First-principles data

ωB97X-D3(BJ) gives gaseous C2F5CH2OH⁺ (doublet, cation of: 2,2,3,3,3-pentafluoro-1-propanol) a longest C-F bond length of 1.329 Å.